Al₂Ni₃Co₂(110) surface (C2/m), t_film = 9.8 Å by PBEsol -> density of states within about 0.2 eV of the Fermi energy 0.989 states/eV per atom, spin polarization P close to the Fermi level -43.61 %, maximum spin magnetic moment on a single atom 1.375 μB
Ag2Al (P21/m), (010) surface, 8.9 Å film by HISS -> density of states within about 0.2 eV of the Fermi energy 0.247 states/eV per atom
Ni3Ge, (100) film, about 9 Å thick, with Pd for the outermost Ni by PBEsol -> density of states within about 0.2 eV of the Fermi energy 0.612 states/eV per atom
Rh3Al4 (R-3m), (0001) surface, 13.4 Å film by LDA -> density of states within about 0.2 eV of the Fermi energy 0.474 states/eV per atom
InPdBa(001) surface (C2/m), t_film = 5.7 Å by HISS (remark: doubtful) -> density of states within about 0.2 eV of the Fermi energy 0.578 states/eV per atom
Ag2CuInSe4 (I-42m), (100) surface, 10.7 Å film by r2SCAN -> density of states within about 0.2 eV of the Fermi energy 0.498 states/eV per atom
PtCaGeSi₂(100) surface (I4mm), t_film = 10.7 Å by r2SCAN+SOC -> density of states within about 0.2 eV of the Fermi energy 0.315 states/eV per atom
Pd2Al, (001) film, about 15 Å thick, with Au for the outermost Pd by r2SCAN (remark: doubtful) -> density of states within about 0.2 eV of the Fermi energy 0.336 states/eV per atom
AlOs, (110)-oriented film, thickness of about 11 Å, with substitution of the outermost Os by Fe by PBEsol+SOC -> density of states within about 0.2 eV of the Fermi energy 0.849 states/eV per atom, maximum spin magnetic moment on a single atom 2.294 μB, highest atom-resolved orbital moment m_L in absolute value 0.109 μB
Ru₂LaGeP(100) surface (I4mm), t_film = 6.2 Å by HSE06 -> density of states within about 0.2 eV of the Fermi energy 0.495 states/eV per atom
ScNiGa2 (Cmcm), (001) surface, 12.8 Å film by HSE06 -> density of states within about 0.2 eV of the Fermi energy 0.386 states/eV per atom
Sn5As4P (I4/mmm), (001) surface, 14.2 Å film by LDA (remark: doubtful) -> density of states within about 0.2 eV of the Fermi energy 0.397 states/eV per atom
Zn₃PtY₃Si₂, (10-10)-oriented film, film thickness ~12 Å, plane indexed on the ordered lattice, La replacing the outermost Y atoms by r2SCAN -> density of states within about 0.2 eV of the Fermi energy 0.455 states/eV per atom
LaSrO₄ (Cm) by HSE06 -> density of states within about 0.2 eV of the Fermi energy 0.750 states/eV per atom
RhIr₂(001) surface (Immm), t_film = 4.0 Å by HISS -> density of states within about 0.2 eV of the Fermi energy 0.969 states/eV per atom
In₂Ti₃ (R-3m) by PBEsol -> density of states within about 0.2 eV of the Fermi energy 0.976 states/eV per atom, spin polarization P close to the Fermi level -28.30 %, shear modulus (VRH average) 37.83 GPa, Hill-averaged Young's modulus 101.7 GPa, C11 194.2 GPa, C12 92.57 GPa
SnNi₂Sb(010) surface (Pbcm), t_film = 10.2 Å by LDA -> density of states within about 0.2 eV of the Fermi energy 0.609 states/eV per atom
TaHf₂C₂N (P3m1) by optB88-vdW -> density of states within about 0.2 eV of the Fermi energy 0.264 states/eV per atom
Bi2Te3-type In₂Te₃, freestanding sheet, 1L nanosheet by r2SCAN+D3(BJ) -> density of states within about 0.2 eV of the Fermi energy 0.326 states/eV per atom
Al₃Ag(010) surface (Pmmn), t_film = 4.0 Å by optB88-vdW (remark: doubtful) -> density of states within about 0.2 eV of the Fermi energy 0.554 states/eV per atom
In₃PtIr₂Mg₃ (P-62m) by HSE06 -> density of states within about 0.2 eV of the Fermi energy 0.346 states/eV per atom
Pt4Pd5Zn4 (I4/m), (110) surface, 20.5 Å film by r2SCAN -> density of states within about 0.2 eV of the Fermi energy 0.553 states/eV per atom
In2GaTe3 (I4/mmm), (110) surface, 12.1 Å film by TM (remark: doubtful) -> density of states within about 0.2 eV of the Fermi energy 0.396 states/eV per atom
NiFe₂Mn (P3m1) by r2SCAN -> density of states within about 0.2 eV of the Fermi energy 1.009 states/eV per atom, avg. Fermi velocity v_F 2.678 10⁵ m/s, spin polarization P close to the Fermi level -70.36 %, maximum spin magnetic moment on a single atom 3.636 μB
ZnZr₂Mg₂, (001)-oriented film, film thickness ~10 Å, plane indexed on the ordered lattice, In replacing the outermost Mg atoms by LDA -> density of states within about 0.2 eV of the Fermi energy 1.122 states/eV per atom
MgTi4InN2 (P-6m2) by LDA -> density of states within about 0.2 eV of the Fermi energy 0.593 states/eV per atom
RhMnTe, (110)-oriented film, thickness t ≈ 11 Å (ordered-cell indices) by vdW-DF2 -> density of states within about 0.2 eV of the Fermi energy 0.450 states/eV per atom, spin polarization P close to the Fermi level 88.63 %, maximum spin magnetic moment on a single atom 3.750 μB
Y2Rh3Si (P63/mmc), (10-10) surface, 14.2 Å film by r2SCAN+SOC -> density of states within about 0.2 eV of the Fermi energy 0.557 states/eV per atom
ZrZn₂Ge₂(100) surface (Cmcm), t_film = 7.6 Å by HSE06 -> density of states within about 0.2 eV of the Fermi energy 0.339 states/eV per atom
TiHfN₂ (P6₃/mmc) by r2SCAN+SOC -> density of states within about 0.2 eV of the Fermi energy 0.057 states/eV per atom
BaAsF (Cmcm), (001) surface, 10.8 Å film by vdW-DF -> density of states within about 0.2 eV of the Fermi energy 0.170 states/eV per atom
Al₅PtCo₄(110) surface (P4/mmm), t_film = 7.9 Å by PBEsol -> density of states within about 0.2 eV of the Fermi energy 0.681 states/eV per atom, spin polarization P close to the Fermi level -3.76 %, maximum spin magnetic moment on a single atom 0.606 μB